Computed values

Compound  Space group  Method  Calculated band gap [eV]
Ta3In  P63/mmc  GGA-PBEsol  0.00